ordered GaP$_{0.25}$Sb$_{0.75}$ (space group P$\bar{4}$m2) was studied in DFT (PBEsol) (remark: doubtful: the gap is so narrow that the bands may be crossed or inverted), where its calculated bandgap energy equals 0.0 eV.
Within HSEsol, LuY$_3$Ag$_2$ (space group P4/mmm) is found to have a calculated bandgap energy of 0.0 eV.
tricopper silicide (space group Pm$\bar{3}$m) was studied in r2SCAN+rVV10, where its calculated bandgap energy equals 0.0 eV.
Within hybrid DFT (HSE06), Bi$_2$SnO$_5$ (space group Cmc2$_1$) is found to have a calculated bandgap energy of 3.1 eV.